DFT results

We ran r2SCAN+rVV10 on the reaction Ge-S + H2S → Ge-SH + H-S of one molecule with one Ge-S bond in a-GeS2 (at one 2.21 Å bond picked as typical, with the attacked Ge bonded to 4 S, and the leaving S to 2 Ge at an angle of 98° to the bond, in the product) (remark: a learned potential made the glass) and found that its Ge–S distance for the scissile bond (attacked to departing atom) is 3.23 Å, its Ge···S separation of the attacked centre and the guest molecule's S is 2.24 Å, its distance of the transferred hydrogen atom from the molecule's sulfur atom is 4.49 Å and its r(leaving S···transferred H) is 1.35 Å.